DFT results

r2SCAN + SOC gives PbLu$_{2}$Se$_{4}$ (Pnma, #62) a spin splitting of the valence band of 0.00 meV, a k-linear spin-splitting coefficient of the valence band of 0.00 eV Å, a spin splitting of the conduction band of 0.00 meV and a conduction-band spin-splitting constant α of 0.00 eV Å.

r2SCAN + SOC predicts that FrRb3H4 (I4/mmm) has a spin splitting of the valence band of 0.00 meV, a k-linear spin-splitting coefficient of the valence band of 0.00 eV Å, a spin splitting of the conduction band of 0.00 meV and a conduction-band spin-splitting constant α of 0.00 eV Å.

r2SCAN + SOC predicts that BaAg$_{2}$SiSe$_{3}$S (Cm, #8) has a spin splitting of the valence band of 0.00 meV, a k-linear spin-splitting coefficient of the valence band of 0.10 eV Å, a spin splitting of the conduction band of 0.00 meV and a conduction-band spin-splitting constant α of 0.05 eV Å.

r2SCAN + SOC predicts that PbTiWO$_{6}$ (P$\bar{3}$1c, #163) has a spin splitting of the valence band of 0.00 meV, a k-linear spin-splitting coefficient of the valence band of 0.00 eV Å, a spin splitting of the conduction band of 0.00 meV and a conduction-band spin-splitting constant α of 0.00 eV Å.

r2SCAN + SOC predicts that Na$_{2}$Ag$_{2}$CaCl$_{6}$ (C2/m, #12) has a spin splitting of the valence band of 0.00 meV, a k-linear spin-splitting coefficient of the valence band of 0.00 eV Å, a spin splitting of the conduction band of 0.00 meV and a conduction-band spin-splitting constant α of 0.00 eV Å.

r2SCAN + SOC predicts that GaP$_{3}$O$_{9}$ (Cc, #9) has a spin splitting of the valence band of 0.00 meV and a spin splitting of the conduction band of 0.00 meV.

r2SCAN + SOC predicts that Tl$_{2}$BiInCl$_{6}$ (R3, #146) has a spin splitting of the valence band of 20 meV, a k-linear spin-splitting coefficient of the valence band of 0.31 eV Å, a spin splitting of the conduction band of 250 meV and a conduction-band spin-splitting constant α of 1.1 eV Å.

r2SCAN + SOC gives TlSbO$_{3}$ (P$\bar{3}$1c, #163) a spin splitting of the valence band of 0.00 meV, a k-linear spin-splitting coefficient of the valence band of 0.00 eV Å, a spin splitting of the conduction band of 0.00 meV and a conduction-band spin-splitting constant α of 0.00 eV Å.